{"compound": "(101) face of alpha-cristobalite SiO₂ carrying 4.9 hydroxyls per square nanometre as single silanols", "system": "surface O atom (bonded to Si, and to Sn of the adsorbate; 0.4 Å below the adsorbate-free surface's top heavy atom) beside the adsorbed product of the step O-Sn(NMe2)3* + H → O-Sn(NMe2)2* + HNMe2 (earlier: Sn(NMe2)4 binds at O-H and loses NMe2 as HNMe2), coverage 0.61 per nm²", "method": "r2SCAN+rVV10", "remark": "the product may have lower forms", "bond length d(O-Si) [Å]": 1.59, "interatomic distance of the O-Sn bond (substrate to adsorbate) [Å]": 2.00}